DFT results

diamond cubic Si (Fd-3m), interstitial H next to interstitial O, charge 0, spin 1/2, about Cs symmetry, nucleus: Si with 1 H at 1.56 Å, 1 O at 1.62 Å and 2 Si at 2.30 Å, 3.02 Å from the atom with the most spin by HSE06 hybrid DFT (remark: this charge is never the stable one; probably depends on the cell's size) => net spin within the atom's Voronoi cell 0.080 electrons, site-projected net spin of s character (PAW sphere) 0.010 electrons, spin-up minus spin-down p occupation in the atom's PAW sphere 0.036 electrons, d contribution to the site's PAW-sphere spin magnetisation 0.001 electrons
monoclinic hafnium oxide, C(O)-Si(Hf) pair, charge +3, spin 1/2, on the O site with 3 Hf at a mean 2.08 Å, about C1 symmetry, nucleus: Si with 4 O at 1.71 to 1.83 Å and 1 C at 1.84 Å, part of the defect, 1.84 Å from the atom with the most spin by PBEsol on HSE06 geometries => net spin within the atom's Voronoi cell 0.026 electrons
4H-silicon carbide, Fe(Si) defect, 4H polytype, charge +2, spin 1, on the hexagonal site of Si, about C3v symmetry, nucleus: Fe with 4 C at 1.91 Å, part of the defect and with the most spin by DD-PBE0 on HSE06 geometries (remark: may be spin-contaminated) => net spin within the atom's Voronoi cell 2.447 electrons
alpha-quartz silica (#154), Zr(Si) defect, charge -1, spin 1/2, about C2 symmetry, nucleus: Si with 4 O at 1.58 to 1.63 Å, 3.21 Å from the atom with the most spin, mean of 2 alike by DD-PBE0 on HSE06 geometries (remark: a lower, rearranged state exists) => net spin within the atom's Voronoi cell 0.006 electrons